According to r2SCAN+rVV10, a neutral Pb atom on Ge's site in adsorbate-free Ge(001)-(2×1) (periodic surface cell, 1.28 nm²) (remark: includes a rearrangement of the surface) has an average Pb bond length to host neighbours, layer 3 (under a dimer row) of 2.88 Å and a mean bond length of Pb to its host neighbors in the fourth layer below a dimer row of 2.66 Å.